Calculated properties

Compound & Symmetry & Functional & Calculated bandgap energy [eV] \\
\hline
GdMgPd & P-62m & r2SCAN & 0.00 \\
wolframite InTaO4 & P2/c & HSE06 & 5.32 \\